First-principles data

single interstitial K atom in a-TeO₂, q = +1, average of the lowest-energy sites of the cells | r²SCAN (remark: a learned potential made the glass) | Bader partial charge of potassium 0.85 e | total magnetic moment 0.0 μB